Calculated properties

[DFT (r2SCAN)] Sn₃CaSe₄ (Pm3̄m, #221): shear modulus (Hill average) = 30.23 GPa, Young's modulus (Hill average) = 76.19 GPa, elastic constant C11 = 129.8 GPa, elastic constant C12 = 14.59 GPa, elastic constant C44 = 19.03 GPa
[DFT (PBEsol)] SnSi₂Ge₃ (Imm2, #44): shear modulus (Hill average) = 47.27 GPa, Young's modulus (Hill average) = 115.8 GPa
[DFT (PBEsol)] Ta₂LiNaO₆ (R3, #146): shear modulus (Hill average) = 38.54 GPa, Young's modulus (Hill average) = 100.4 GPa, highest zone-centre vibration of the computed cell = 783.5 cm⁻¹, energy of mixing from LiTaO3 and NaTaO3 in the R-3 structure = 9.195 meV/atom, Poisson's ratio (Hill average) = 0.303, longitudinal speed of sound in a polycrystal = 4.489 km/s
[DFT-LDA] BiSbSe₂Te (P2/m, #10): shear modulus (Hill average) = 27.60 GPa, Young's modulus (Hill average) = 68.78 GPa, Poisson's ratio (Hill average) = 0.246